Computed values

Compound, Symmetry, Method, Mean atomic volume [Å³ per atom]
CaMnAlO4, "Pnma, #62", r²SCAN, 12